DFT results

SCAN gives CdSe (space group Fm-3m) a computed bandgap energy of 0.00 eV. Measurements on CdSe (P63mc) find a band gap of 1.7 eV (300 K). r2SCAN+D3(BJ) gives rhombohedral BiSbSeTe2 (space group R3m) a V/N of 31.8 Å^3/atom. PBE gives Si substituting for P in Al4PSb3 (space group Pmm2) (under +2% of biaxial strain in the (001) plane, 1 in 4) (remark: doubtful: it includes the strain energy of another functional's geometry) a substitution energy of 1.72 eV. TPSS predicts that a P-on-Te substitution (PTe) (3-fold site) in rhombohedral S2Sb2SnTe2 (space group R3m) (substituted fraction x = 1/8) (remark: doubtful: it includes the strain energy of another functional's geometry) has a substitution energy of 0.41 eV.